Calculated properties

At the hybrid DFT (HSE06) level, hexagonal AlCoY3S7(11-20) surface (#173) (outermost layer Y, subsurface YS, from the bulk band edges) shows a VBM depth below vacuum of 5.02 eV.
According to hybrid DFT (HSE06), monoclinic FeI2(001) surface (#12) (outermost layer I, subsurface Fe, from the bulk band edges) has a VBM depth below vacuum of 6.56 eV.